DFT results

DFT (HSE06) gives zirconium vanadium oxide (ZrV2O6) [Cm, #8] (start: HSE06) an energy gap Eg of the HSE06 starting point for one-shot GW of 1.91 eV.